Within LAK on r2SCAN geometries, an O atom (bonded to 2 In, 1 Ga and 1 Zn; 3.41 Å from the defect) at an O vacancy holding one H (charge -1; as H on metal; the missing O was bonded to 1 In, 1 Ga and 1 Zn; nearest metals Zn at 1.6 Å, Ga at 2.0 Å, In at 2.5 Å, Ga at 3.2 Å and Zn at 3.7 Å) in amorphous InGaZnO4 with a low mass density of 4.75 g cm⁻³ (remark: such values missed their lab check; a learned potential made the glass; metals trap two of the electrons, and in HSE06 such forms are almost never as stable as charge +1) is found to have a ¹⁷O C_Q of -2.92 MHz.